{"compound": "sinoite (Si2N2O)", "system": "complex formed by antisite N on the O sublattice and an O vacancy defect (NO–VO), in the q = +1 charge state", "method": "DFT (r2SCAN)", "average Bader charge of 2 N atoms 3.7 Å from the defect center [e]": -2.31, "Bader effective charge of an individual O atom at a distance of 3.7 Å from the defect center [e]": -1.64, "average Bader charge of 2 N atoms 3.8 Å from the defect center [e]": -2.28}